We ran r2SCAN+rVV10 on polar orthorhombic (Pca21) HfO2 with Mg on 6.25% of the cation sites and compensating vacancies on 3.12% of the O sites ((111) film at 0% biaxial strain, one quasi-random Hf30Mg2O62 cell, uniform polarization reversal through the tetragonal structure) (remark: the tetragonal structure is distorted) and found that its V/N_cation at the transition state is 32.97 Å^3 and its computed Eg (at the transition state) is 4.73 eV.